DFT results

| Crystal | Symmetry | Method | r2SCAN electron mean free path at 300 K [nm] |
|---|---|---|---|
| Zr8C3N4 | C2/m | phonons alone in r²SCAN, at 300 K | 10.6 |
| LuFeCoSi2 | I-4m2, no. 119 | phonons alone in r²SCAN, at 300 K | 10.7 |